formula  space group  system  theory  result
orthorhombic TaNiB2  Pnma, No. 62  (001)-oriented surface, 8.1 Å film  r²SCAN  mean nearest-neighbor separation 1.979 angstrom; slab thickness between the outermost nuclei 6.755 angstrom; minimum interatomic distance 1.701 angstrom
trigonal MgZn2O3  P3m1, No. 156  (11-20)-oriented surface, 8.2 Å film  GGA-PBE  mean nearest-neighbor separation 1.938 angstrom; slab thickness between the outermost nuclei 6.552 angstrom; minimum interatomic distance 1.863 angstrom
In2AlAs2Sb  P3m1  (11-20) surface, 8.6 Å film  GGA-PBEsol  mean nearest-neighbor separation 2.573 angstrom; slab thickness between the outermost nuclei 7.718 angstrom; minimum interatomic distance 2.434 angstrom
hexagonal CuTiSn  P63mc, No. 186  (10-10)-oriented surface, 7.7 Å film  GGA-PBE  mean nearest-neighbor separation 2.681 angstrom; slab thickness between the outermost nuclei 6.564 angstrom; minimum interatomic distance 2.561 angstrom
orthorhombic SrAg2Hg  Cmcm, No. 63  (001)-oriented surface, 3.8 Å film  GGA-PBE  mean nearest-neighbor separation 2.960 angstrom; slab thickness between the outermost nuclei 2.758 angstrom; minimum interatomic distance 2.758 angstrom
tetragonal NiIn2  I4/mcm, No. 140  (101)-oriented surface, 6.3 Å film  GGA-PBE  mean nearest-neighbor separation 2.623 angstrom; slab thickness between the outermost nuclei 4.938 angstrom; minimum interatomic distance 2.591 angstrom
ZrNbCN  R3m  (11-20) surface, 8.0 Å film  GGA-PBEsol  mean nearest-neighbor separation 2.119 angstrom; slab thickness between the outermost nuclei 6.357 angstrom; minimum interatomic distance 2.043 angstrom
triclinic NbSeSBr2  P-1, No. 2  freestanding sheet, 2 layers  PBE+D3(BJ)  mean nearest-neighbor separation 2.457 angstrom; vertical height h between the lowest and highest atoms 10.99 angstrom; average layer-to-layer distance 6.607 angstrom
orthorhombic NbV2Si6  C222, No. 21  (001)-oriented surface, 6.4 Å film  GGA-PBE  mean nearest-neighbor separation 2.521 angstrom; slab thickness between the outermost nuclei 4.486 angstrom; minimum interatomic distance 2.446 angstrom
orthorhombic CsRbCu2O4  Amm2, No. 38  (010)-oriented surface, 12.7 Å film  GGA-PBEsol  mean nearest-neighbor separation 2.065 angstrom; slab thickness between the outermost nuclei 10.42 angstrom; minimum interatomic distance 1.821 angstrom
3C-AlN  -  (110)-oriented surface, 13.9 Å film  r²SCAN  mean nearest-neighbor separation 1.858 angstrom; slab thickness between the outermost nuclei 12.32 angstrom; minimum interatomic distance 1.779 angstrom
trigonal AgNiSn2  P-3m1, No. 164  (10-10)-oriented surface, 3.6 Å film  GGA-PBE  mean nearest-neighbor separation 2.614 angstrom; slab thickness between the outermost nuclei 1.986 angstrom; minimum interatomic distance 2.571 angstrom
corundum-type In2O3  -  (0001)-oriented surface, 9.7 Å film  GGA-PBEsol  mean nearest-neighbor separation 2.078 angstrom; slab thickness between the outermost nuclei 7.359 angstrom; minimum interatomic distance 1.989 angstrom
orthorhombic WMo2Si6  C222, No. 21  (001)-oriented surface, 19.9 Å film  GGA-PBE  mean nearest-neighbor separation 2.535 angstrom; slab thickness between the outermost nuclei 17.76 angstrom; minimum interatomic distance 2.440 angstrom
trigonal ScAl3O6  P-3m1, No. 164  (10-10)-oriented surface, 5.4 Å film  GGA-PBE  mean nearest-neighbor separation 1.845 angstrom; slab thickness between the outermost nuclei 4.761 angstrom; minimum interatomic distance 1.733 angstrom
trigonal CrGeTe2  P-3m1, No. 164  (10-10)-oriented surface, 7.2 Å film  GGA-PBE  mean nearest-neighbor separation 2.800 angstrom; slab thickness between the outermost nuclei 6.082 angstrom; minimum interatomic distance 2.761 angstrom
PdAuSn2  -  (10-10)-oriented film, about 15 Å thick, with In for the outermost Sn  GGA-PBE  mean nearest-neighbor separation 2.756 angstrom; vertical height h between the lowest and highest atoms 12.89 angstrom; substituent–host NN distance in the slab 2.719 angstrom
monoclinic Ni3Zn2Sn2  C2/m, No. 12  (001)-oriented surface, 14.1 Å film  GGA-PBEsol  mean nearest-neighbor separation 2.449 angstrom; slab thickness between the outermost nuclei 12.49 angstrom; minimum interatomic distance 2.339 angstrom
orthorhombic IrSbS  Pmn21, No. 31  (100)-oriented surface, 5.8 Å film  LDA  mean nearest-neighbor separation 2.336 angstrom; slab thickness between the outermost nuclei 3.850 angstrom; minimum interatomic distance 2.199 angstrom
rutile TiO2  -  (100)-oriented surface, 13.9 Å film  GGA-PBE  mean nearest-neighbor separation 1.879 angstrom; slab thickness between the outermost nuclei 13.60 angstrom; minimum interatomic distance 1.841 angstrom
RuPt4  Immm  (001) surface, 13.8 Å film  GGA-PBEsol  mean nearest-neighbor separation 2.669 angstrom; slab thickness between the outermost nuclei 12.13 angstrom; minimum interatomic distance 2.629 angstrom
Si2N2O  Cmc21  (110) surface, 18.8 Å film  GGA-PBEsol  mean nearest-neighbor separation 1.663 angstrom; slab thickness between the outermost nuclei 17.21 angstrom; minimum interatomic distance 1.607 angstrom
rhombohedral Fe2O3  R-3c, No. 167  (10-11)-oriented surface, 7.8 Å film  GGA-PBEsol  mean nearest-neighbor separation 1.829 angstrom; slab thickness between the outermost nuclei 7.436 angstrom; minimum interatomic distance 1.762 angstrom
orthorhombic Ba2InBi  Amm2, No. 38  (010)-oriented surface, 8.0 Å film  GGA-PBE  mean nearest-neighbor separation 3.353 angstrom; slab thickness between the outermost nuclei 5.314 angstrom; minimum interatomic distance 3.073 angstrom